antipolar orthorhombic (Pbca) ZrO2 with Ta on 6.25% of the cation sites and N on 3.12% of the anion sites, stress-free, one quasi-random Zr30Ta2O62N2 cell by LDA (remark: not checked against measurements) → shortest lattice parameter of the pseudocubic cell 4.979 Å, length of the middle pseudocubic axis 5.028 Å, largest of the three pseudocubic cell lengths 5.201 Å
3-atom Sn cluster on a free-standing MoS$_{2}$ monolayer with 1/16 of the top-layer S atoms removed, most stable configuration found, no reaction with the surface by r2SCAN+rVV10 (remark: this method missed its lab check; the flat form isn't level) → average binding energy per atom of the supported cluster, free-atom reference (positive = bound) 2.93 eV
one Cr atom on free-standing pristine monolayer 1H-WSe2, at 6% biaxial tension by RPBE on r2SCAN+rVV10 geometries (remark: the same calculation in r2SCAN+rVV10 missed its lab check; the top is a crossing of two electronic states) → energy of the transition state for crossing the sheet, with the free atom as zero -0.02 eV
corundum (Al$_{2}$O$_{3}$), ($\mathrm{Ca_{Al}}$–$\mathrm{V_{Al}}$) defect complex, energetically preferred configuration in each charge state by DD-r2SCAN (remark: the supercell may bias an open shell's anisotropy; not checked against measurements) → dΔE_f/dε for (001) in-plane biaxial strain (positive in tension), q = -3, ε$_{F}$ = 0 at the VBM -664 meV/%, lowest slope of formation energy vs. tensile strain among defect orientations, uniaxial stress along [100], charge -3, Fermi level at the valence band maximum -279 meV/%, maximum strain derivative of the defect formation energy over orientations, uniaxial tension along [100], charge state -3, Fermi level at the VBM -171 meV/%
the reaction Si3H8* → SiH3SiHSiH3* + H* on Si-terminated tetragonal WSi2(112) precovered with 4.8 CH3 per nm², 1.24 nm² cell by r2SCAN+rVV10//rev-vdW-DF2 (remark: the same calculation in rev-vdW-DF2 missed its lab check on clean surfaces' barriers; the layer rearranges into a higher form than its reference, and a lower one may exist; the barrier may be too high, as the path starts above the reactants' lowest state; the surface itself rearranges) → transition-state energy relative to the separately adsorbed products 1.30 eV
the reaction BH3* → BH2* + H* on Ru(0001) precovered with 3.1 Me-amd per nm², 1.59 nm² cell, Me-amd: N,N'-dimethylacetamidinate by harmonic transition-state theory on RPBE//rev-vdW-DF2 → log10 of the forward rate constant in s⁻¹ at 200 °C 11.7, log10 of the forward rate constant in s⁻¹ at 300 °C 12.0, log10 of the forward rate constant in s⁻¹ at 400 °C 12.2, log10 of the reverse rate constant in s⁻¹ at 300 °C, per site at unit coverages 11.2
beta-YF$_{3}$, $\mathrm{P_{i}}$ center by HSE06 (remark: a lower state may be missing; a further charge may be stable; this method missed its lab check) → most positive stable charge state 5 e
Mo$_{3}$Si [No. 223], Cr$_{3}$Si-type crystal, [111] tensile test, cell otherwise free to relax by r²SCAN → lateral strain ε$_{lat}$ parallel to [1$\bar{1}$0] at 1% axial extension -0.3 %, lateral strain ε$_{lat}$ parallel to [1$\bar{1}$0] at 2.5% axial extension -0.7 %, lateral strain ε$_{lat}$ parallel to [1$\bar{1}$0] at 5% axial extension -1.4 %, lateral strain ε$_{lat}$ parallel to [1$\bar{1}$0] at 7.5% axial extension -2.1 %, lateral strain ε$_{lat}$ parallel to [1$\bar{1}$0] at 10% axial extension -2.7 %, lateral strain ε$_{lat}$ parallel to [1$\bar{1}$0] at 12.5% axial extension -3.3 %
MgZnO$_{2}$ (Pmc2₁) with 6.25% Zr substitution for Zn (1.3×10²¹ cm⁻³), chemically ordered alloy, periodic neutral impurities, r2SCAN lattice of the undoped host, spin-orbit coupling neglected by HSE06 on r2SCAN geometries (remark: not checked against measurements; one dopant per cell can't show mixed charge states) → number of itinerant carriers in the host bands per dopant 0.00
β-Ga2O3 [C2/m], Br on O's site, charge +2, spin 1/2, on the O site with 3 Ga at a mean 1.91 Å, about C1 symmetry, nucleus: O with 3 Ga at 1.93 to 2.16 Å, with the most spin by HSE06 (remark: this charge is never the stable one) → p-projected spin magnetization within the atom's PAW sphere 0.545 electrons
bixbyite In2O3 [Ia-3], Mo on In's site next to a vacancy of In, on the In site with 6 O neighbours at a mean 2.18 Å and the In site with 6 O neighbours at a mean 2.19 Å, net spin 1 μB at charge +1 and 0 μB at charge 0 by HISS (remark: one charge is never the lowest (negative U)) → ΔQ (+1/0) 3.10 amu^½ Å, maximum displacement of any atom between the q = +1 and q = 0 geometries 0.18 Å
gaseous Zr(MeCp)(OMe), name: methoxo(methylcyclopentadienyl)zirconium by binary-encounter-Bethe (BEB) theory on G0W0 levels//ωB97X-D3(BJ) (remark: not checked against measurements) → peak electron-impact total ionization cross section (TICS) 26.6 Å², position of the maximum in the electron ionisation cross-section 69 eV
SiH$_{3}$Cl* → SiH$_{3}$* + Cl* on Ni/Si-terminated NiSi(111) with 8.6 preadsorbed CO per nm², 1.16 nm² surface supercell by RPBE//rev-vdW-DF2 (remark: the surface itself rearranges; the layer rearranges into a higher form than its reference, and a lower one may exist; the barrier may be too high, as the path starts above the reactants' lowest state) → transition-state energy relative to the separately adsorbed products 2.53 eV
interstitial oxygen close to the interface of a-HfO$_{2}$ on 1L MoS$_{2}$, 0.2 Å into the monolayer MoS2 from interface 2, bonded to 1 Hf + 1 S at charge 0, bonded to 1 H + 2 Hf at charge -2, Fermi level at the VBM of monolayer MoS2, against O2 molecules by HISS (remark: one site in one model; the defect moves or rebonds away from this site; its depth differs with its charge; not checked against measurements) → defect formation energy E$_{f}$ for q = -2 3.59 eV
α-quartz SiO2 [P3221], Ga on Si's site next to interstitial H, in its lowest form at each charge by HSEsol (remark: the supercell may bias an open shell's anisotropy; not checked against measurements) → dΔE_f/dε for (001) in-plane biaxial strain (positive in tension), q = +1, ε$_{F}$ = 0 at the VBM -33 meV/%, lowest slope of formation energy vs. tensile strain among defect orientations, uniaxial stress along [100], charge +1, Fermi level at the valence band maximum -36 meV/%, maximum strain derivative of the defect formation energy over orientations, uniaxial tension along [100], charge state +1, Fermi level at the VBM 6 meV/%
reaction Ti(N(CH3)2)2Cl2* → Ti(CH3NCH2)(N(CH3)2)Cl2* + H* on Al-terminated γ-TiAl(110) precovered with 3.7 CH3CH(CH2)CH3 per nm², 1.37 nm² surface supercell by RPBE//rev-vdW-DF2 (remark: the barrier may be too high, as the path starts above the reactants' lowest state; the surface itself rearranges; the layer rearranges into a higher form than its reference, and a lower one may exist; may include a further rebuilding of the surface) → E$_{a}$,app (from the gas-phase reactant) 3.58 eV
Si(111), with one CH3 on each top Si atom, one impact of a neutral 25 eV Ar atom, incident along the normal, on a line that passes 1.03 Å from H 2.3 Å above the top and 1.30 Å from H 2.3 Å above the top, slab at 0 K by PBEsol on r2SCAN geometries (remark: not checked against measurements; a longer run might end differently; one trajectory, not a mean) → ΔE$_{lasting}$ = E(relaxed slab with Ar) + E(whatever left it, at rest) − E(untouched slab) − E(free Ar) 5.88 eV
monoclinic HfO$_{2}$, hafnium-site vanadium, charge -1, spin 1, about C1 symmetry, nucleus: V with 7 O at 2.02 to 2.30 Å, part of the defect and with the most spin by r2SCAN on HSE06 geometries → integrated spin magnetization in the atom's Voronoi volume 1.874 electrons
bare In0.5Ga0.5As(110), recoil ejection of In from the surface, kick 50° from the outward normal at a random open azimuth to the In atom, which has 3 In-As bonds to the surface and lies 0.71 Å below the highest atom, 1.46 nm² cell at 0 K by r2SCAN molecular dynamics (remark: not checked against measurements) → outward kinetic energy of escaped indium (estimated, 11.23 eV recoil) 0.55 eV, outward kinetic energy of escaped indium (estimated, 12.06 eV recoil) 0.75 eV
2H-AlN, ($\mathrm{Hf_{Al}}$–$\mathrm{V_{N}}$) defect complex, overall spin moment 0 μB when the defect charge is +2, 1 μB when it is +1 by HISS (remark: the pair isn't bound at some charges; from an extrapolated curve; such barriers missed their lab check, and real ones can be far lower) → classical barrier for electron capture at charge state +2 (configuration-coordinate diagram) 1.96 eV
bixbyite Y$_{2}$O$_{3}$, ($\mathrm{Si_{Y}}$–$\mathrm{H_{i}}$) defect complex, charge +2, C1 symmetry, local vibrational mode: the highest of 7, mainly a stretch of O-H by RPBE at r2SCAN's lattice (remark: rough, as the stretch pulls hard on its neighbours) → harmonic vibrational frequency 3209 1/cm
amorphous In-Zn oxide (In:Zn = 1:3), H atom (neighbours Zn at 1.65 Å (which has 3 O), Zn at 1.78 Å (3 O); nearest O at 2.70 and 2.90 Å) at an O vacancy holding one H (charge +1; as H on metal; the missing O was bonded to 1 In and 3 Zn; nearest metals Zn at 2.0 Å, Zn at 2.1 Å, In at 2.4 Å, Zn at 2.8 Å and Zn at 3.4 Å) by r²SCAN (remark: such values missed their lab check, which had only other elements; a learned potential made the glass; the sign means little, as η is near 1) → ²H quadrupole coupling C_Q (eQV_zz/h) -0.040 MHz, EFG asymmetry parameter η 0.99
reactant complex of the gas-phase ligand exchange Mo((CH3)3CN)2(N(CH3)2)2 + SiH2Cl2 → Mo((CH3)3CN)2(N(CH3)2)Cl + SiH2ClN(CH3)2, spin singlet by PBE0-D3(BJ)//ωB97X-D3(BJ) (remark: not checked against measurements) → 298 K enthalpy referenced to the isolated reactants -34.2 kJ mol⁻¹
third intermediate in the aqueous cleavage of the Si-O bond of SiF3-OSi(OH)3 (a cluster model of SiO2) by acid hydrolysis with H3O⁺, 4 further explicit waters, etchant at 1 mol/L, associative path; at this point: adduct by B3LYP-D4/C-PCM → length of the Si–O bond to the leaving group 2.053 Å